First-principles data

1. HfO2 (Pca21), C on O's site next to Sc on Hf's site, in its lowest form at each charge: r2SCAN meta-GGA (remark: not checked against measurements) (2+/−) charge transition level above the VBM 2.50 eV, pressure coefficient of the energy separation from the VBM up to the (+2/-1) level 5 meV/GPa, pressure coefficient of EC − ε(+2/-1) 6 meV/GPa
2. orthorhombic strontium bismuth tantalate (No. 36), As at the O position, substitutional site 8b, coordination number 1 with Ta ligands, mean bond length at the site 1.89 Å: r2SCAN with HSE06 band edges (remark: the host's gap is unsure; this method missed its lab check) (5+/3+) charge transition level above the VBM 2.65 eV, (5+/3+) charge transition level below the CBM 1.12 eV, (3+/−) charge transition level above the VBM 2.71 eV, (3+/−) charge transition level below the CBM 1.06 eV
3. MgZn7Se8 (No. 216), Cu interstitial, ordered alloy: r2SCAN with HSE06 band edges + a hydrogenic model with r2SCAN's band mass (remark: a lower state may be missing; less sure for a partly filled d or f shell; the host's gap may be too narrow) (+/0) charge transition level above the VBM 2.47 eV, (+/0) charge transition level below the CBM 0.02 eV
4. rutile GeO2 (P42/mnm), W on Ge's site, net spin 1 μB at charge +1 and 2 μB at charge 0: HSE06 hybrid DFT (+/0) charge transition level above the VBM 3.37 eV, (+/0) charge transition level below the CBM 0.40 eV
5. Ge4SeS3 (No. 2), Nb at the Ge position, alloy with ordered site occupancy, 2i crystallographic site with 3 adjacent sulfur atoms, 2.44 Å away on average: r2SCAN+rVV10 with HSE06 band edges (remark: less sure for a partly filled d or f shell) (+/0) charge transition level above the VBM 0.46 eV, (+/0) charge transition level below the CBM 1.15 eV, (0/−) charge transition level above the VBM 1.20 eV, (0/−) charge transition level below the CBM 0.42 eV
6. MgAl2O4 spinel (Fd-3m), interstitial Pd: DD-RSH-CAM (remark: a lower state may be missing; less sure for a partly filled d or f shell; the host's gap may be too wide; this method missed its lab check) (0/2−) charge transition level above the VBM 7.87 eV, (0/2−) charge transition level below the CBM 1.37 eV
7. cubic Y2O3 (Ia-3), Ca on Y's site next to Si on Y's site, in its lowest form at each charge: DD-r2SCAN (remark: the pair may not be bound; its two charges lie on unlike sites or axes; not checked against measurements) (0/2−) charge transition level above the VBM 5.85 eV, pressure coefficient of the energy separation from the VBM up to the (0/-2) level 43 meV/GPa, pressure coefficient of EC − ε(0/-2) -14 meV/GPa
8. α-alumina, Ta interstitial, global-minimum configuration found for each charge state: r2SCAN meta-GGA (remark: not checked against measurements) (3+/+) charge transition level above the VBM 4.50 eV, pressure coefficient of the energy separation from the VBM up to the (+3/+1) level -10 meV/GPa, pressure coefficient of EC − ε(+3/+1) 59 meV/GPa
9. low quartz (silica), Zr–Zr defect pair (Zr(Si)–Zr(Si)), net magnetization 1 μB (q = +1), 0 μB (q = 0): DD-r2SCAN (remark: it has rearranged away from the named sites; the pair isn't bound at some charges) (+/0) charge transition level above the VBM 2.55 eV, (+/0) charge transition level below the CBM 8.03 eV
10. C (carbon) (No. 227), Sn–Be defect pair (Sn(C)–Be(C)), global-minimum configuration found for each charge state: HSE06 hybrid DFT (0/−) charge transition level above the VBM 4.96 eV, pressure coefficient of the energy separation from the VBM up to the (0/-1) level 13 meV/GPa, pressure coefficient of EC − ε(0/-1) -8 meV/GPa
11. InGaZnO4 (IGZO) (No. 10), vacancy–Si defect pair (V(In)–Si(Ga)), cation-ordered model, 6-fold O-coordinated In site, mean neighbour distance 2.19 Å, spin moment 1 μB at charge -1 and 0 μB at charge -2: r2SCAN meta-GGA (remark: this method missed its lab check) (−/2−) charge transition level above the VBM 0.46 eV, (−/2−) charge transition level below the CBM 1.33 eV
12. 4H-silicon carbide (No. 186), C–Ti defect pair (C(i)–Ti(Si)), global-minimum configuration found for each charge state: HSE06 hybrid DFT (remark: not checked against measurements) (0/−) charge transition level above the VBM 2.24 eV, pressure coefficient of the energy separation from the VBM up to the (0/-1) level 12 meV/GPa, pressure coefficient of EC − ε(0/-1) -10 meV/GPa
13. wurtzite GaN (P63mc), Be on Ga's site next to F on N's site, in its lowest form at each charge: HSE06 hybrid DFT (remark: not checked against measurements) (+/−) charge transition level above the VBM 3.08 eV, pressure coefficient of the energy separation from the VBM up to the (+1/-1) level -2 meV/GPa, pressure coefficient of EC − ε(+1/-1) 41 meV/GPa
14. luzonite Ga3AlAs4, H at the As position, ordered alloy: DD-RSH-CAM (2+/0) charge transition level above the VBM 0.63 eV, (2+/0) charge transition level below the CBM 1.26 eV, (0/2−) charge transition level above the VBM 1.29 eV, (0/2−) charge transition level below the CBM 0.60 eV
15. interstitial Au in amorphous Si2N2O, cell average, taking the minimum-energy configuration from each cell: PBEsol on r2SCAN geometries (remark: not checked against measurements; a learned potential made the glass) (+/−) charge transition level above the VBM 1.19 eV
16. Si2CN4 (silicon carbodiimide nitride) (No. 41), Au at the C position: HSE06 hybrid DFT (remark: spin-orbit coupling matters here, and is left out; less sure for a partly filled d or f shell; the host's gap may be too narrow) (0/−) charge transition level above the VBM 2.02 eV, (0/−) charge transition level below the CBM 3.76 eV, (−/2−) charge transition level above the VBM 3.24 eV, (−/2−) charge transition level below the CBM 2.54 eV, (2−/3−) charge transition level above the VBM 3.64 eV, (2−/3−) charge transition level below the CBM 2.14 eV
17. diamond cubic silicon (No. 227), C interstitial, net magnetization 0 μB (q = 0), 1 μB (q = -1): HSE06 hybrid DFT (0/−) charge transition level above the VBM 1.02 eV, (0/−) charge transition level below the CBM 0.12 eV [experimental value: Si (Fd-3m): defect level above the valence band 1 eV (for C, acceptor (0/-), interstitial), defect level below the conduction band 0.1 eV (for C, acceptor, interstitial carbon (split-interstitial))]
18. hexagonal La2O3 (P-3m1), Cr on La's site, net spin 1 μB at charge +4 and 0 μB at charge +3: HSE06 hybrid DFT (remark: an unsure charge correction; the host itself traps this carrier about as well) (4+/3+) charge transition level above the VBM 0.33 eV, (4+/3+) charge transition level below the CBM 4.91 eV
19. alpha-molybdenum trioxide, Au at the Mo position: HSE06 hybrid DFT (remark: spin-orbit coupling matters here, and is left out; less sure for a partly filled d or f shell; the carriers may be the host's own; a charge may not be stable; the host's gap is unsure) (3−/4−) charge transition level above the VBM 3.01 eV, (3−/4−) charge transition level below the CBM 0.50 eV
20. GaAlSb2 (No. 115), Li at the Ga position, ordered alloy: DD-RSH-CAM (remark: spin-orbit coupling matters here, and is left out; may be too deep) (−/2−) charge transition level above the VBM 0.47 eV, (−/2−) charge transition level below the CBM 0.69 eV
21. interstitial Ru in amorphous Y2O3, cell average, taking the minimum-energy configuration from each cell: r2SCAN meta-GGA (remark: not checked against measurements; a learned potential made the glass; charge or spin leaves the guest in some cells) (0/−) charge transition level above the VBM 3.71 eV
22. one Ta interstitial in FSG (SiOF) with 7% F, cell average, taking the minimum-energy configuration from each cell: HSE06 on r2SCAN geometries (remark: not checked against measurements; the glass is a bond-switching model) (3+/2+) charge transition level above the VBM 2.18 eV, (2+/+) charge transition level above the VBM 2.66 eV, (+/0) charge transition level above the VBM 4.02 eV
23. ZrSiO4 (I41/amd), interstitial Pt: r2SCAN with HSE06 band edges (remark: a lower state may be missing; spin-orbit coupling matters here, and is left out; less sure for a partly filled d or f shell; an unsure finite-size correction; a charge may not be stable; the host's gap may be too narrow) (4+/3+) charge transition level above the VBM 1.41 eV, (4+/3+) charge transition level below the CBM 5.04 eV, (3+/2+) charge transition level above the VBM 1.61 eV, (3+/2+) charge transition level below the CBM 4.84 eV
24. HfZrO4 (HZO) (No. 7), H–vacancy defect pair (H(i)–V(O)), O site, 2 Hf + 1 Zr neighbours at a mean 2.11 Å, net moment 1 μB at charge +2 and 0 μB at charge +1, metastable form at charge +2: HSE06 hybrid DFT (remark: one charge is never the lowest (negative U); the pair isn't bound at some charges; the host itself traps this carrier about as well) (2+/+) charge transition level above the VBM 0.32 eV, (2+/+) charge transition level below the CBM 5.29 eV
25. monoclinic ZrO2 (P21/c), interstitial N, net spin 1 μB at charge 0 and 0 μB at charge -1, in a metastable form at charge 0: r2SCAN meta-GGA (remark: one charge is never the lowest (negative U); this method missed its lab check) (0/−) charge transition level above the VBM 1.78 eV, (0/−) charge transition level below the CBM 2.38 eV
26. GaAl3P4 (No. 215), Mn at the Ga position, ordered alloy: r2SCAN with HSE06 band edges (remark: less sure for a partly filled d or f shell; this method missed its lab check) (+/0) charge transition level above the VBM 0.40 eV, (+/0) charge transition level below the CBM 1.91 eV, (0/−) charge transition level above the VBM 0.75 eV, (0/−) charge transition level below the CBM 1.55 eV
27. an adatom of Al on free-standing monolayer GaTe: r2SCAN+rVV10 + SOC (remark: depends on the cell's size; the same atoms are lower as another defect; such values missed their lab check) (0/−) charge transition level above the VBM 1.87 eV, (0/−) charge transition level below the CBM -0.16 eV, Fermi-level position of the 0/-1 charge-state transition, with the vacuum level as zero -3.54 eV
28. Ca on W's site in free-standing monolayer 2H-WSe2: rev-vdW-DF2 (remark: such values missed their lab check) (−/2−) charge transition level above the VBM 1.58 eV, (−/2−) charge transition level below the CBM 0.02 eV, Fermi-level position of the -1/-2 charge-state transition, with the vacuum level as zero -3.73 eV
29. HfSiO4 (I41/amd), N on O's site next to Ti on Hf's site, in its lowest form at each charge: r2SCAN meta-GGA (remark: not checked against measurements) (0/−) charge transition level above the VBM 1.47 eV, pressure coefficient of the energy separation from the VBM up to the (0/-1) level 11 meV/GPa, pressure coefficient of EC − ε(0/-1) 14 meV/GPa
30. ferroelectric lithium tantalate, P at the Ta position: r2SCAN with HSE06 band edges (remark: the host's gap is unsure) (0/2−) charge transition level above the VBM 4.37 eV, (0/2−) charge transition level below the CBM 1.07 eV
31. rhombohedral lanthanum aluminate (No. 167), Cu at the Al position, net magnetization 1 μB (q = +1), 2 μB (q = 0): HSE06 hybrid DFT (+/0) charge transition level above the VBM 0.18 eV, (+/0) charge transition level below the CBM 5.29 eV
32. periclase (magnesium oxide), Au at the Mg position, net magnetization 0 μB (q = +3), 1 μB (q = +2): DD-r2SCAN (3+/2+) charge transition level above the VBM 1.61 eV, (3+/2+) charge transition level below the CBM 7.01 eV